First-principles data

When EuSr [Cmmm] is calculated with PBE, the magnetization M is 0.00 Bohr magnetons per atom. We ran PBE on TiNbRu4Al2 [R-3m] (-1% biaxial strain in the (0001) plane) and found that its V/N is 14.3 A^3/atom. We ran PBEsol on a sheet of BiSbS3 and found that its average distance from each atom to its closest neighbor is 2.724 angstrom, its height difference Δz between the highest and lowest atoms is 6.534 angstrom, its a-axis lattice constant is 3.925 angstrom and its average distance from the S site to its first coordination shell is 2.798 angstrom. When SnSr2S4 [Ama2] (+1% axial strain in the [100] direction) is calculated with HSE06@PBE, the calculated bandgap energy is 3.54 eV.